Simulation summary

crystal	space group	system	method	remark	highest zone-center phonon [cm-1]
Pd3W	I4/mmm	+1% uniaxial strain along [110]	GGA-PBEsol	without LO-TO splitting	232
Hf3MoN4	I4/mmm	-	PET-OMAD-S (machine-learned potential)	without LO-TO splitting	586